Simulation summary

At the DFT (r2SCAN) level, an H atom (neighbours Ga at 1.59 Å (which has 3 O), Ga at 1.98 Å (3 O); nearest O at 2.44 and 2.67 Å) at an O vacancy holding one H (charge 0; as H on metal; the missing O was bonded to 3 Ga and 1 Zn; nearest metals Ga at 1.6 Å, Ga at 1.9 Å, Ga at 2.3 Å, Zn at 2.7 Å and Ga at 3.4 Å) in a-Ga-Zn-O (cation ratio Ga:Zn = 5:1) (remark: a learned potential made the glass; this form is never the stable one in HSE06) shows a s-like net spin within the atom's PAW radius of 0.019 electrons.
At the optB88-vdW//rev-vdW-DF2 level, the reaction H2* → 2 H* on Si-terminated C54-TiSi2(111) (remark: not checked against measurements) shows a ΔE of reaction with adsorbates at infinite separation of -0.43 eV.
According to PBE0-D3(BJ)/SMD//B3LYP-D4 with 12 explicit outer waters, the aqueous equilibrium [BiF3(H2O)4] + F⁻ ⇌ [BiF4(H2O)]⁻ + 3 H2O (remark: the same calculation in ωB97M-V/SMD missed its lab check; the method's mean absolute error on like measurements is 2.2 log units) has a binding constant expressed as log10 K at 25 °C of 1.1.
At the r²SCAN+rVV10 level, the reaction Hf(OtBu)4 → Hf(OtBu)3* + OtBu* (Hf(OtBu)4 = tetrakis(tert-butoxo)hafnium) on amorphous Al₂O₃ with 7.2 OH per 100 Å² of surface (in-plane cell area 2.22 nm²) (remark: this method missed its lab check on barriers; includes a surface proton's move; one patch of a glass that a learned potential made; the saddle may be that of another motion; the slab has a lower form) shows an activation barrier from the adsorbed state of 0.89 eV.